| compound | symmetry | system | functional | result |
|---|---|---|---|---|
| Pd4AuCu | #123 | - | HSE06 | near-Fermi-level density of states (DOS, window half-width ≈ 0.2 eV) 0.577 states/eV per atom |
| Bi3SbSe2Te4 | #160 | +1.5% uniaxial deformation along [1-100] | r²SCAN+D3(BJ) | lowest optical phonon frequency at Γ (imaginary shown as negative) 15.84 1/cm |